First-principles data

crystal  space group  case  functional  result
MoTa₄Zr  Amm2, orthorhombic  -1.5% biaxial strain in the (010) plane  DFT (r2SCAN)  a-axis lattice constant 4.674 Å; unit cell dimension b 3.351 Å; c-axis length 13.84 Å; crystallographic density Dx 13.96 g/cm^3; avg. NN distance rNN 2.783 Å; distance from tantalum to the closest atom in its first coordination shell 2.756 Å
AuSrGe₂  Cmcm, orthorhombic  -  DFT (r2SCAN)  maximum first-shell bond length around germanium 2.683 Å
HfVCN  R3m, rhombohedral  -  PET-OMAD-S (machine-learned potential)  mean atomic volume 10.2 Å3/atom
MnCr₄AgSe₈  F4̄3m, cubic  -1.6% biaxial strain in the (001) plane  PBEsol+DMFT  long-time d-shell moment in the paramagnet (maximum over sites) 4.218 Bohr magnetons; maximum equal-time d-shell moment 4.297 Bohr magnetons